Relaxed structures from a DFT study of Mo on Ta's site at the 1/2⟨111⟩ edge dislocation in Ta (Im-3m)

They can include metastable forms and reference structures, such as a clean host or a free molecule. Learned potentials proposed many of the starting structures, and made any amorphous part.

The defect in the dipole's cell (MoTa413), relaxed in PBEsol with the first 232 atoms held:
414
Lattice="32.7401 0 0 0.522 27.8847 -2.6796 0 0 8.0389" pbc="T T T"
Ta 20.108 17.491 -1.393
Ta 17.391 17.65 -1.373
Ta 11.855 17.828 -1.352
Ta 14.636 17.769 -1.359
Ta 17.66 22.333 -1.36
Ta 14.77 22.425 -1.352
Ta 11.891 22.471 -1.352
Ta 20.839 26.683 -1.354
Ta 8.977 27.024 -1.365
Ta 17.841 26.846 -1.341
Ta 11.919 27.045 -1.347
Ta 14.866 26.98 -1.337
Ta 6.184 5.792 -0.051
Ta 9.29 5.956 -0.074
Ta 8.22 10.731 -0.057
Ta 19.358 19.932 -0.06
Ta 21.366 0.99 -0.026
Ta 18.372 1.148 -0.014
Ta 6.456 1.334 -0.024
Ta 15.372 1.312 -0.002
Ta 9.433 1.44 -0.022
Ta 12.394 1.43 0
Ta 24.4 5.441 -0.013
Ta 27.278 5.415 -0.011
Ta 30.16 5.448 -0.01
Ta 0.31 5.53 -0.017
Ta 21.514 5.519 -0.007
Ta 3.221 5.647 -0.031
Ta 18.609 5.633 0.006
Ta 15.654 5.775 0.022
Ta 24.496 10.09 -0.008
Ta 21.73 10.191 0.004
Ta 18.999 10.337 0.022
Ta 16.301 10.52 0.037
Ta 13.612 10.721 0.035
Ta 10.917 10.816 -0.008
Ta 19.126 15.146 -0.025
Ta 16.416 15.313 -0.011
Ta 13.68 15.44 -0.005
Ta 10.923 15.487 -0.01
Ta 13.757 20.134 -0.019
Ta 16.574 20.053 -0.031
Ta 10.927 20.164 -0.012
Ta 19.754 24.496 -0.009
Ta 16.786 24.638 0.001
Ta 13.852 24.733 -0.004
Ta 10.933 24.766 -0.014
Ta 12.561 5.95 0.053
Ta 7.46 8.271 1.176
Ta 10.058 8.4 1.231
Ta 26.304 3.124 1.326
Ta 29.222 3.143 1.336
Ta 23.382 3.18 1.318
Ta 32.152 3.226 1.341
Ta 20.44 3.291 1.316
Ta 2.375 3.358 1.334
Ta 17.459 3.445 1.331
Ta 5.379 3.523 1.317
Ta 14.437 3.62 1.349
Ta 8.407 3.675 1.308
Ta 11.422 3.705 1.332
Ta 26.337 7.727 1.329
Ta 29.168 7.74 1.324
Ta 23.509 7.775 1.338
Ta 31.992 7.807 1.313
Ta 2.052 7.918 1.29
Ta 4.8 8.064 1.252
Ta 20.884 12.626 1.33
Ta 18.179 12.797 1.345
Ta 10 13.134 1.318
Ta 18.301 17.601 1.3
Ta 15.557 17.735 1.316
Ta 12.784 17.816 1.326
Ta 18.628 22.294 1.314
Ta 15.732 22.398 1.326
Ta 9.971 22.469 1.326
Ta 12.85 22.462 1.329
Ta 21.84 26.627 1.321
Ta 18.84 26.792 1.334
Ta 15.854 26.941 1.343
Ta 9.959 27.041 1.319
Ta 12.899 27.032 1.338
Ta 20.7 7.869 1.353
Ta 17.931 8 1.388
Ta 15.235 8.176 1.435
Ta 15.479 12.982 1.357
Ta 12.756 13.113 1.352
Ta 12.629 8.385 1.503
Ta 4.202 5.692 2.644
Ta 7.202 5.856 2.614
Ta 10.363 5.958 2.646
Ta 6.424 10.602 2.617
Ta 9.121 10.777 2.63
Ta 17.507 20.017 2.642
Ta 22.357 0.944 2.652
Ta 19.371 1.094 2.661
Ta 16.371 1.258 2.674
Ta 7.45 1.376 2.654
Ta 13.385 1.398 2.68
Ta 10.42 1.453 2.664
Ta 25.359 5.426 2.667
Ta 28.238 5.42 2.67
Ta 22.477 5.488 2.669
Ta 31.122 5.47 2.668
Ta 1.277 5.566 2.659
Ta 19.581 5.592 2.681
Ta 16.645 5.724 2.694
Ta 13.601 5.907 2.734
Ta 25.423 10.071 2.669
Ta 22.649 10.151 2.679
Ta 19.905 10.285 2.695
Ta 17.199 10.456 2.713
Ta 14.51 10.66 2.716
Ta 11.815 10.803 2.696
Ta 20.026 15.087 2.65
Ta 17.322 15.259 2.665
Ta 14.595 15.405 2.675
Ta 11.843 15.481 2.672
Ta 14.699 20.112 2.657
Ta 11.871 20.161 2.666
Ta 20.753 24.44 2.664
Ta 17.771 24.595 2.679
Ta 14.828 24.707 2.678
Ta 11.906 24.763 2.67
Ta 8.321 8.349 3.827
Ta 5.696 8.124 3.917
Ta 27.276 3.122 4.009
Ta 21.424 3.248 3.995
Ta 24.357 3.154 4
Ta 30.196 3.165 4.017
Ta 0.395 3.265 4.02
Ta 3.371 3.411 4.008
Ta 18.457 3.39 4.005
Ta 6.389 3.582 3.99
Ta 15.448 3.561 4.022
Ta 9.412 3.696 3.997
Ta 12.428 3.689 4.02
Ta 27.281 7.724 4.008
Ta 0.189 7.84 3.988
Ta 21.633 7.833 4.026
Ta 24.45 7.754 4.015
Ta 30.111 7.757 4.001
Ta 2.975 7.963 3.957
Ta 10.906 8.393 4.021
Ta 21.789 12.573 4.006
Ta 19.079 12.739 4.021
Ta 16.379 12.921 4.033
Ta 8.17 13.087 3.979
Ta 10.92 13.139 4.009
Ta 13.668 13.081 4.038
Ta 19.207 17.548 3.973
Ta 16.476 17.695 3.991
Ta 10.925 17.831 4.008
Ta 13.711 17.797 4.004
Ta 19.601 22.253 3.99
Ta 13.809 22.446 4.009
Ta 16.695 22.367 4.003
Ta 10.931 22.473 4.006
Ta 19.839 26.737 4.01
Ta 16.845 26.896 4.022
Ta 7.993 26.998 3.992
Ta 10.939 27.048 4.005
Ta 13.882 27.01 4.021
Ta 18.849 7.953 4.055
Ta 16.126 8.109 4.093
Ta 13.497 8.335 4.184
Ta 23.344 0.906 5.332
Ta 20.37 1.039 5.337
Ta 17.372 1.202 5.349
Ta 5.456 1.284 5.339
Ta 8.444 1.413 5.335
Ta 26.318 5.417 5.347
Ta 29.198 5.43 5.35
Ta 23.439 5.462 5.347
Ta 32.085 5.498 5.346
Ta 2.246 5.605 5.333
Ta 5.189 5.74 5.317
Ta 8.249 5.922 5.276
Ta 7.32 10.672 5.3
Ta 10.018 10.806 5.327
Ta 20.926 15.027 5.326
Ta 18.225 15.203 5.339
Ta 10.004 15.482 5.346
Ta 18.436 19.977 5.312
Ta 12.814 20.15 5.343
Ta 15.638 20.085 5.333
Ta 9.961 24.76 5.342
Ta 11.407 1.449 5.353
Ta 14.378 1.357 5.36
Ta 20.549 5.554 5.356
Ta 17.63 5.677 5.368
Ta 14.644 5.837 5.394
Ta 11.507 5.959 5.377
Ta 23.571 10.117 5.355
Ta 20.815 10.236 5.369
Ta 18.097 10.394 5.388
Ta 15.404 10.589 5.397
Ta 12.712 10.77 5.39
Ta 15.508 15.362 5.352
Ta 12.762 15.465 5.354
Ta 18.76 24.547 5.355
Ta 15.805 24.675 5.359
Ta 12.879 24.753 5.352
Ta 9.189 8.391 6.52
Ta 3.892 8.011 6.624
Ta 6.586 8.191 6.572
Ta 25.331 3.135 6.682
Ta 28.249 3.129 6.692
Ta 22.405 3.211 6.675
Ta 31.172 3.193 6.699
Ta 1.382 3.31 6.697
Ta 19.451 3.338 6.679
Ta 4.373 3.466 6.682
Ta 16.456 3.501 6.696
Ta 7.401 3.637 6.664
Ta 10.419 3.708 6.684
Ta 13.432 3.663 6.708
Ta 25.393 7.737 6.691
Ta 28.225 7.728 6.686
Ta 22.569 7.802 6.701
Ta 31.052 7.78 6.677
Ta 1.123 7.877 6.66
Ta 19.771 7.909 6.722
Ta 22.698 12.524 6.682
Ta 19.98 12.682 6.695
Ta 17.279 12.858 6.708
Ta 14.575 13.037 6.719
Ta 9.083 13.117 6.666
Ta 11.839 13.132 6.7
Ta 17.023 8.051 6.76
Ta 14.357 8.252 6.83
Ta 11.758 8.401 6.805
Ta 25.501 17.124 -1.399
Ta 22.804 17.298 -1.403
Ta 9.064 17.816 -1.35
Ta 26.697 21.926 -1.386
Ta 23.563 22.05 -1.399
Ta 20.579 22.207 -1.373
Ta 9.01 22.458 -1.354
Ta 26.805 26.436 -1.358
Ta 23.834 26.528 -1.364
Ta 3.02 26.77 -1.355
Ta 6.015 26.922 -1.367
Ta 28.196 17.082 -1.338
Ta 30.896 17.247 -1.321
Ta 0.848 17.412 -1.302
Ta 3.545 17.604 -1.327
Ta 6.288 17.737 -1.341
Ta 29.993 21.952 -1.283
Ta 33.033 22.163 -1.307
Ta 3.22 22.284 -1.338
Ta 6.121 22.391 -1.35
Ta 29.768 26.469 -1.334
Ta 32.753 26.603 -1.338
Ta 24.715 19.555 -0.187
Ta 5.527 10.532 -0.064
Ta 22.083 19.776 -0.097
Ta 27.273 0.839 -0.01
Ta 24.33 0.877 -0.025
Ta 30.217 0.888 0.005
Ta 0.448 1.013 0.003
Ta 3.451 1.174 -0.011
Ta 27.283 10.058 -0.013
Ta 30.071 10.094 -0.017
Ta 32.836 10.196 -0.03
Ta 2.826 10.345 -0.049
Ta 27.287 14.75 -0.018
Ta 24.54 14.808 -0.045
Ta 30.038 14.809 0.009
Ta 21.827 14.965 -0.037
Ta 32.751 14.961 0.01
Ta 2.714 15.148 -0.001
Ta 5.427 15.317 -0.011
Ta 8.165 15.444 -0.017
Ta 27.308 19.493 -0.048
Ta 32.492 19.766 0.034
Ta 2.479 19.928 0.031
Ta 5.273 20.052 0.003
Ta 8.095 20.133 -0.005
Ta 25.784 24.197 -0.025
Ta 28.803 24.187 0
Ta 22.762 24.325 -0.026
Ta 31.816 24.301 0.014
Ta 2.098 24.481 -0.007
Ta 5.075 24.625 -0.022
Ta 8.013 24.724 -0.021
Ta 29.882 19.548 0.189
Ta 26.363 12.408 1.321
Ta 29.122 12.423 1.328
Ta 23.611 12.482 1.32
Ta 31.87 12.527 1.328
Ta 1.854 12.686 1.318
Ta 4.557 12.866 1.307
Ta 7.262 13.045 1.297
Ta 26.396 17.09 1.295
Ta 23.7 17.228 1.278
Ta 21.008 17.43 1.282
Ta 4.452 17.652 1.348
Ta 7.208 17.771 1.335
Ta 9.993 17.828 1.329
Ta 27.841 21.928 1.342
Ta 24.606 21.981 1.26
Ta 21.564 22.16 1.301
Ta 4.186 22.324 1.337
Ta 7.083 22.418 1.327
Ta 27.792 26.434 1.332
Ta 24.828 26.487 1.316
Ta 30.76 26.508 1.346
Ta 1.013 26.658 1.338
Ta 4.018 26.821 1.321
Ta 7.005 26.963 1.312
Ta 29.088 17.112 1.359
Ta 31.784 17.29 1.372
Ta 1.738 17.487 1.367
Ta 31.004 22.015 1.402
Ta 1.261 22.196 1.356
Ta 25.586 19.503 2.491
Ta 1.011 10.241 2.644
Ta 3.728 10.404 2.623
Ta 25.45 14.776 2.64
Ta 22.729 14.905 2.638
Ta 22.978 19.711 2.563
Ta 20.278 19.885 2.608
Ta 23.774 24.267 2.647
Ta 28.252 0.847 2.676
Ta 25.312 0.855 2.658
Ta 31.204 0.925 2.685
Ta 1.447 1.066 2.678
Ta 4.452 1.228 2.665
Ta 28.213 10.062 2.666
Ta 30.996 10.121 2.659
Ta 28.205 14.756 2.673
Ta 30.946 14.841 2.69
Ta 0.91 15.032 2.686
Ta 3.614 15.205 2.676
Ta 6.336 15.368 2.665
Ta 9.084 15.468 2.664
Ta 0.677 19.821 2.72
Ta 3.411 19.971 2.708
Ta 6.211 20.083 2.682
Ta 9.038 20.149 2.671
Ta 26.79 24.182 2.664
Ta 29.803 24.21 2.689
Ta 32.821 24.351 2.688
Ta 3.091 24.53 2.666
Ta 6.056 24.662 2.656
Ta 8.987 24.745 2.66
Ta 28.164 19.491 2.754
Ta 30.768 19.599 2.868
Ta 25.644 21.938 3.942
Ta 24.526 12.448 3.999
Ta 27.282 12.402 4.002
Ta 30.041 12.448 4.01
Ta 32.782 12.577 4.005
Ta 2.755 12.745 3.994
Ta 5.456 12.931 3.983
Ta 27.29 17.079 4
Ta 29.982 17.137 4.041
Ta 24.596 17.168 3.959
Ta 21.906 17.366 3.959
Ta 2.633 17.546 4.042
Ta 5.366 17.699 4.025
Ta 8.135 17.798 4.011
Ta 22.557 22.11 3.974
Ta 2.24 22.237 4.031
Ta 5.154 22.357 4.014
Ta 8.047 22.441 4.005
Ta 28.78 26.443 4.021
Ta 25.817 26.457 3.996
Ta 31.754 26.547 4.022
Ta 22.839 26.574 3.998
Ta 2.015 26.713 4.01
Ta 5.018 26.873 3.996
Ta 32.673 17.372 4.064
Ta 28.896 21.93 4.073
Ta 32.029 22.051 4.087
Ta 26.474 19.491 5.217
Ta 23.864 19.636 5.208
Ta 26.292 0.842 5.343
Ta 26.352 10.06 5.347
Ta 29.143 10.074 5.344
Ta 31.918 10.156 5.335
Ta 1.92 10.292 5.318
Ta 4.627 10.466 5.298
Ta 26.367 14.759 5.331
Ta 23.632 14.85 5.315
Ta 7.25 15.41 5.342
Ta 21.19 19.833 5.274
Ta 9.981 20.16 5.349
Ta 24.777 24.224 5.327
Ta 21.755 24.385 5.339
Ta 4.083 24.578 5.34
Ta 7.035 24.696 5.336
Ta 29.234 0.864 5.362
Ta 32.193 0.966 5.365
Ta 2.449 1.12 5.353
Ta 29.123 14.77 5.365
Ta 31.85 14.902 5.372
Ta 1.811 15.085 5.36
Ta 4.518 15.264 5.351
Ta 1.515 19.875 5.405
Ta 4.329 20.014 5.375
Ta 7.151 20.111 5.358
Ta 27.792 24.177 5.353
Ta 30.81 24.24 5.375
Ta 1.093 24.421 5.355
Ta 29.08 19.492 5.504
Mo 31.622 19.67 5.454
Ta 25.444 12.424 6.679
Ta 28.203 12.407 6.685
Ta 30.957 12.484 6.69
Ta 0.949 12.631 6.682
Ta 3.657 12.803 6.67
Ta 6.358 12.992 6.658

The defect in the dipole's cell (MoTa413), relaxed in PBEsol with the first 231 atoms held:
414
Lattice="32.7401 0 0 0.522 27.8847 -2.6796 0 0 8.0389" pbc="T T T"
Ta 11.855 17.828 -1.352
Ta 14.636 17.769 -1.359
Ta 6.124 22.392 -1.351
Ta 14.77 22.425 -1.352
Ta 9.01 22.459 -1.354
Ta 11.891 22.471 -1.352
Ta 20.839 26.683 -1.354
Ta 3.021 26.77 -1.357
Ta 6.016 26.922 -1.368
Ta 8.977 27.024 -1.365
Ta 6.289 17.736 -1.341
Ta 9.064 17.816 -1.35
Ta 17.841 26.846 -1.341
Ta 11.919 27.045 -1.347
Ta 14.866 26.98 -1.337
Ta 6.184 5.792 -0.051
Ta 9.29 5.956 -0.074
Ta 5.526 10.532 -0.064
Ta 8.22 10.731 -0.057
Ta 27.271 0.84 -0.009
Ta 24.329 0.877 -0.025
Ta 30.217 0.892 0.003
Ta 0.45 1.016 0.001
Ta 21.366 0.99 -0.026
Ta 18.372 1.148 -0.014
Ta 3.452 1.175 -0.011
Ta 6.456 1.334 -0.024
Ta 15.372 1.312 -0.002
Ta 9.433 1.44 -0.022
Ta 12.394 1.43 0
Ta 24.4 5.441 -0.013
Ta 27.278 5.415 -0.011
Ta 30.16 5.448 -0.01
Ta 0.31 5.53 -0.017
Ta 21.514 5.519 -0.007
Ta 3.221 5.647 -0.031
Ta 18.609 5.633 0.006
Ta 15.654 5.775 0.022
Ta 16.301 10.52 0.037
Ta 13.612 10.721 0.035
Ta 10.917 10.816 -0.008
Ta 8.166 15.443 -0.017
Ta 13.68 15.44 -0.005
Ta 10.923 15.487 -0.01
Ta 8.097 20.133 -0.005
Ta 13.757 20.134 -0.019
Ta 10.927 20.164 -0.012
Ta 5.075 24.625 -0.025
Ta 16.786 24.638 0.001
Ta 8.014 24.724 -0.022
Ta 13.852 24.733 -0.004
Ta 10.933 24.766 -0.014
Ta 12.561 5.95 0.053
Ta 7.46 8.271 1.176
Ta 10.058 8.4 1.231
Ta 26.304 3.124 1.326
Ta 29.222 3.143 1.336
Ta 23.382 3.18 1.318
Ta 32.152 3.226 1.341
Ta 20.44 3.291 1.316
Ta 2.375 3.358 1.334
Ta 17.459 3.445 1.331
Ta 5.379 3.523 1.317
Ta 14.437 3.62 1.349
Ta 8.407 3.675 1.308
Ta 11.422 3.705 1.332
Ta 2.052 7.918 1.29
Ta 4.8 8.064 1.252
Ta 7.261 13.045 1.297
Ta 10 13.134 1.318
Ta 15.557 17.735 1.316
Ta 7.211 17.77 1.335
Ta 9.994 17.827 1.328
Ta 12.784 17.816 1.326
Ta 7.087 22.419 1.327
Ta 15.732 22.398 1.326
Ta 9.971 22.469 1.326
Ta 12.85 22.462 1.329
Ta 1.018 26.662 1.331
Ta 4.022 26.824 1.318
Ta 18.84 26.792 1.334
Ta 15.854 26.941 1.343
Ta 7.006 26.964 1.311
Ta 9.959 27.041 1.319
Ta 12.899 27.032 1.338
Ta 17.931 8 1.388
Ta 15.235 8.176 1.435
Ta 15.479 12.982 1.357
Ta 12.756 13.113 1.352
Ta 12.629 8.385 1.503
Ta 4.202 5.692 2.644
Ta 7.202 5.856 2.614
Ta 10.363 5.958 2.646
Ta 6.424 10.602 2.617
Ta 9.121 10.777 2.63
Ta 28.251 0.848 2.677
Ta 22.357 0.944 2.652
Ta 25.311 0.855 2.658
Ta 31.204 0.927 2.684
Ta 1.449 1.067 2.677
Ta 19.371 1.094 2.661
Ta 4.454 1.229 2.664
Ta 16.371 1.258 2.674
Ta 7.45 1.376 2.654
Ta 13.385 1.398 2.68
Ta 10.42 1.453 2.664
Ta 25.359 5.426 2.667
Ta 28.238 5.42 2.67
Ta 22.477 5.488 2.669
Ta 31.122 5.47 2.668
Ta 1.277 5.566 2.659
Ta 19.581 5.592 2.681
Ta 16.645 5.724 2.694
Ta 13.601 5.907 2.734
Ta 17.199 10.456 2.713
Ta 14.51 10.66 2.716
Ta 11.815 10.803 2.696
Ta 6.336 15.366 2.664
Ta 14.595 15.405 2.675
Ta 9.084 15.467 2.664
Ta 11.843 15.481 2.672
Ta 6.216 20.083 2.682
Ta 9.04 20.15 2.671
Ta 14.699 20.112 2.657
Ta 11.871 20.161 2.666
Ta 17.771 24.595 2.679
Ta 6.058 24.664 2.655
Ta 8.988 24.746 2.66
Ta 14.828 24.707 2.678
Ta 11.906 24.763 2.67
Ta 8.321 8.349 3.827
Ta 5.696 8.124 3.917
Ta 27.276 3.122 4.009
Ta 21.424 3.248 3.995
Ta 24.357 3.154 4
Ta 30.196 3.165 4.017
Ta 0.395 3.265 4.02
Ta 3.371 3.411 4.008
Ta 18.457 3.39 4.005
Ta 6.389 3.582 3.99
Ta 15.448 3.561 4.022
Ta 9.412 3.696 3.997
Ta 12.428 3.689 4.02
Ta 2.975 7.963 3.957
Ta 10.906 8.393 4.021
Ta 5.456 12.93 3.983
Ta 16.379 12.921 4.033
Ta 8.17 13.087 3.979
Ta 10.92 13.139 4.009
Ta 13.668 13.081 4.038
Ta 8.136 17.797 4.011
Ta 10.925 17.831 4.008
Ta 13.711 17.797 4.004
Ta 5.159 22.36 4.012
Ta 8.049 22.442 4.005
Ta 13.809 22.446 4.009
Ta 16.695 22.367 4.003
Ta 10.931 22.473 4.006
Ta 2.019 26.716 4.007
Ta 19.839 26.737 4.01
Ta 5.021 26.875 3.994
Ta 16.845 26.896 4.022
Ta 7.993 26.998 3.992
Ta 10.939 27.048 4.005
Ta 13.882 27.01 4.021
Ta 18.849 7.953 4.055
Ta 16.126 8.109 4.093
Ta 13.497 8.335 4.184
Ta 26.291 0.843 5.343
Ta 23.344 0.906 5.332
Ta 20.37 1.039 5.337
Ta 17.372 1.202 5.349
Ta 5.456 1.284 5.339
Ta 8.444 1.413 5.335
Ta 26.318 5.417 5.347
Ta 29.198 5.43 5.35
Ta 23.439 5.462 5.347
Ta 32.085 5.498 5.346
Ta 2.246 5.605 5.333
Ta 5.189 5.74 5.317
Ta 8.249 5.922 5.276
Ta 4.627 10.466 5.299
Ta 7.32 10.672 5.3
Ta 10.018 10.806 5.327
Ta 7.25 15.409 5.342
Ta 10.004 15.482 5.346
Ta 12.814 20.15 5.343
Ta 15.638 20.085 5.333
Ta 9.983 20.16 5.349
Ta 4.088 24.581 5.337
Ta 7.038 24.697 5.336
Ta 9.961 24.76 5.342
Ta 29.233 0.866 5.36
Ta 32.195 0.968 5.363
Ta 2.45 1.121 5.352
Ta 11.407 1.449 5.353
Ta 14.378 1.357 5.36
Ta 20.549 5.554 5.356
Ta 17.63 5.677 5.368
Ta 14.644 5.837 5.394
Ta 11.507 5.959 5.377
Ta 18.097 10.394 5.388
Ta 15.404 10.589 5.397
Ta 12.712 10.77 5.39
Ta 15.508 15.362 5.352
Ta 12.762 15.465 5.354
Ta 7.156 20.11 5.358
Ta 15.805 24.675 5.359
Ta 12.879 24.753 5.352
Ta 9.189 8.391 6.52
Ta 3.892 8.011 6.624
Ta 6.586 8.191 6.572
Ta 25.331 3.135 6.682
Ta 28.249 3.129 6.692
Ta 22.405 3.211 6.675
Ta 31.172 3.193 6.699
Ta 1.382 3.31 6.697
Ta 19.451 3.338 6.679
Ta 4.373 3.466 6.682
Ta 16.456 3.501 6.696
Ta 7.401 3.637 6.664
Ta 10.419 3.708 6.684
Ta 13.432 3.663 6.708
Ta 19.771 7.909 6.722
Ta 6.357 12.991 6.659
Ta 14.575 13.037 6.719
Ta 9.083 13.117 6.666
Ta 11.839 13.132 6.7
Ta 17.023 8.051 6.76
Ta 14.357 8.252 6.83
Ta 11.758 8.401 6.805
Ta 25.485 17.114 -1.36
Ta 28.171 17.082 -1.368
Ta 22.805 17.296 -1.402
Ta 20.112 17.491 -1.39
Ta 17.391 17.649 -1.373
Ta 26.705 21.906 -1.381
Ta 23.567 22.047 -1.396
Ta 20.581 22.207 -1.372
Ta 17.661 22.332 -1.36
Ta 26.804 26.434 -1.357
Ta 23.836 26.526 -1.364
Ta 30.878 17.221 -1.318
Ta 0.834 17.426 -1.309
Ta 3.542 17.598 -1.324
Ta 29.977 21.972 -1.288
Ta 33.024 22.151 -1.323
Ta 3.223 22.285 -1.339
Ta 29.765 26.475 -1.339
Ta 32.754 26.607 -1.344
Ta 24.71 19.552 -0.179
Ta 22.082 19.773 -0.092
Ta 19.36 19.931 -0.058
Ta 24.496 10.091 -0.01
Ta 27.282 10.063 -0.012
Ta 30.07 10.094 -0.015
Ta 21.732 10.192 0.005
Ta 32.835 10.197 -0.03
Ta 2.826 10.346 -0.049
Ta 18.999 10.338 0.022
Ta 24.539 14.805 -0.036
Ta 27.287 14.758 -0.013
Ta 30.035 14.803 0.011
Ta 21.83 14.967 -0.034
Ta 32.745 14.965 0.009
Ta 2.708 15.147 0
Ta 19.129 15.146 -0.025
Ta 5.425 15.317 -0.012
Ta 16.417 15.312 -0.01
Ta 27.296 19.478 -0.019
Ta 2.489 19.926 0.036
Ta 5.277 20.05 0.007
Ta 16.575 20.052 -0.03
Ta 25.785 24.191 -0.026
Ta 28.798 24.186 0.001
Ta 22.764 24.322 -0.025
Ta 31.822 24.308 0.004
Ta 2.099 24.48 -0.013
Ta 19.755 24.495 -0.009
Ta 32.506 19.766 0.071
Ta 29.879 19.546 0.157
Ta 26.338 7.729 1.33
Ta 29.167 7.741 1.324
Ta 23.51 7.776 1.338
Ta 31.991 7.808 1.313
Ta 26.363 12.41 1.322
Ta 29.118 12.435 1.333
Ta 23.61 12.482 1.322
Ta 31.867 12.526 1.331
Ta 20.884 12.627 1.33
Ta 1.851 12.689 1.319
Ta 18.181 12.798 1.346
Ta 4.555 12.866 1.307
Ta 26.407 17.084 1.34
Ta 29.092 17.111 1.332
Ta 23.702 17.226 1.294
Ta 21.01 17.429 1.289
Ta 4.455 17.649 1.35
Ta 18.303 17.599 1.301
Ta 24.599 21.981 1.267
Ta 21.563 22.161 1.303
Ta 4.192 22.324 1.336
Ta 18.629 22.293 1.316
Ta 27.79 26.431 1.332
Ta 24.828 26.485 1.315
Ta 30.759 26.513 1.341
Ta 21.841 26.626 1.322
Ta 20.701 7.87 1.353
Ta 31.777 17.291 1.38
Ta 1.733 17.488 1.368
Ta 27.861 21.906 1.353
Ta 31.012 22.036 1.377
Ta 1.268 22.197 1.351
Ta 25.575 19.512 2.496
Ta 1.009 10.244 2.645
Ta 3.727 10.404 2.624
Ta 25.442 14.763 2.641
Ta 22.729 14.909 2.647
Ta 22.969 19.704 2.57
Ta 20.276 19.884 2.61
Ta 17.507 20.016 2.643
Ta 23.776 24.265 2.649
Ta 25.423 10.076 2.669
Ta 28.212 10.069 2.666
Ta 30.994 10.123 2.661
Ta 22.649 10.151 2.68
Ta 19.905 10.286 2.695
Ta 28.193 14.794 2.695
Ta 30.935 14.849 2.693
Ta 0.904 15.03 2.687
Ta 20.028 15.087 2.651
Ta 3.611 15.205 2.675
Ta 17.322 15.259 2.666
Ta 0.66 19.824 2.74
Ta 3.412 19.971 2.704
Ta 26.791 24.172 2.663
Ta 29.802 24.21 2.689
Ta 20.752 24.44 2.666
Ta 32.832 24.367 2.678
Ta 3.096 24.532 2.662
Ta 28.139 19.44 2.775
Ta 30.73 19.623 2.809
Ta 27.281 7.727 4.007
Ta 0.189 7.84 3.988
Ta 21.633 7.834 4.026
Ta 24.452 7.756 4.014
Ta 30.11 7.759 4.001
Ta 27.283 12.415 4.006
Ta 24.528 12.45 4.003
Ta 30.038 12.45 4.009
Ta 21.791 12.576 4.006
Ta 32.778 12.578 4.007
Ta 2.753 12.746 3.993
Ta 19.08 12.74 4.022
Mo 27.289 17.075 4.005
Ta 24.644 17.162 3.976
Ta 29.935 17.158 4.037
Ta 21.915 17.364 3.961
Ta 2.635 17.544 4.041
Ta 19.21 17.547 3.976
Ta 5.368 17.695 4.024
Ta 16.477 17.695 3.992
Ta 25.663 21.928 3.951
Ta 22.558 22.109 3.975
Ta 32.026 22.098 4.044
Ta 2.249 22.242 4.025
Ta 19.601 22.251 3.992
Ta 28.776 26.446 4.019
Ta 25.818 26.454 3.996
Ta 22.841 26.573 3.998
Ta 31.754 26.556 4.02
Ta 32.668 17.359 4.057
Ta 28.912 21.925 4.063
Ta 26.452 19.438 5.229
Ta 23.86 19.632 5.211
Ta 26.352 10.067 5.348
Ta 29.142 10.078 5.346
Ta 31.917 10.155 5.335
Ta 1.92 10.293 5.318
Ta 26.38 14.794 5.319
Ta 23.639 14.852 5.322
Ta 20.931 15.031 5.327
Ta 18.227 15.203 5.34
Ta 21.188 19.83 5.277
Ta 18.438 19.976 5.313
Ta 24.783 24.218 5.327
Ta 21.757 24.383 5.34
Ta 23.572 10.12 5.354
Ta 20.817 10.238 5.369
Ta 29.132 14.762 5.373
Ta 31.846 14.907 5.367
Ta 1.808 15.087 5.363
Ta 4.518 15.262 5.35
Ta 31.619 19.696 5.45
Ta 1.573 19.879 5.407
Ta 4.344 20.013 5.373
Ta 27.791 24.17 5.353
Ta 30.81 24.253 5.368
Ta 1.099 24.425 5.352
Ta 18.76 24.547 5.356
Ta 29.014 19.509 5.515
Ta 25.394 7.739 6.691
Ta 28.224 7.731 6.685
Ta 22.57 7.803 6.701
Ta 31.051 7.78 6.676
Ta 1.122 7.878 6.66
Ta 25.448 12.435 6.679
Ta 28.202 12.41 6.69
Ta 22.701 12.525 6.682
Ta 30.957 12.483 6.691
Ta 0.947 12.63 6.683
Ta 19.982 12.684 6.695
Ta 3.654 12.805 6.669
Ta 17.28 12.858 6.708
